With r²SCAN+rVV10, we obtain for butanoic acid adsorbed on amorphous SiO2 with 4.1 OH per 100 Å² of surface (1.45 nm² of surface per supercell) (remark: one patch of a glass that a learned potential made; the slab has a lower form) a shortest distance from the molecule's O to the surface's H of 1.76 Å, a shortest distance from the molecule's H to the surface's O of 1.81 Å and a net Bader charge of the adsorbed molecule of 0.03 e.